Calculated properties

When the (101) facet of SnPtSm (No. 62) (terminated by Sm2Pt over Sn) is calculated with r2SCAN meta-GGA, the outer atoms move out from slab middle (Pt) is -0.51 Å.